| Crystal | Space group | Case | experimental value | Theory | Result |
|---|---|---|---|---|---|
| Al12Ce3Ru4 | P63/mmc, No. 194 | neutral Al monovacancy, 2b site (0, 0, 0.25), under Al-rich conditions | - | r²SCAN | formation enthalpy 2.08 eV |
| AlCu2InS4 | I-42m, No. 121 | Cu monovacancy, growth conditions giving the lowest defect formation energy | - | r2SCAN with HSE06 band edges | charge-state 0 formation energy (E_F at the VB maximum) 0.79 eV; charge-state -1 formation energy (E_F at the VB maximum) 0.93 eV |
| CaFe0.25Ni0.75Si2O6 | C2/c, No. 15 | random alloy | - | r2SCAN+U | ⟨d_NN(Ni–O)⟩ 2.08 Å; ⟨d_NN(Fe–O)⟩ 2.12 Å |
| PtS2 | R-3m, No. 166 | S monovacancy, growth conditions giving the lowest defect formation energy | - | r2SCAN+rVV10 with HSE06 band edges | formation energy (E_F = E_g/2) 1.83 eV |
| AlNOZn | Pmc21, No. 26 | Si on the Al site | - | DD-RSH-CAM | donor level (+/0) above E_v 4.41 eV; donor level (+/0) below E_c 0.05 eV |
| full-Heusler GeMnRu2(1 1 1) surface | - | terminated by half a plane of Ru, with Ge beneath and, on the other side, terminated by half a plane of Ru, with Mn beneath | - | r²SCAN | avg. surface energy γ_s 2.55 J m⁻²; mean direction-averaged surface stress (tensile positive) 2.2 N/m |
| Ti0.238Pt0.762Se2 | P-3m1, No. 164 | random alloy | - | r2SCAN+rVV10 | average volume per atom 22.1 Å3/atom |
| omega-Hf | - | neutral vacancy, 2d site at (1/3, 2/3, 0.5), Hf-rich limit | Hf (α (hcp), P63/mmc): vacancy formation energy = 2.45 eV | r²SCAN | formation enthalpy 1.55 eV |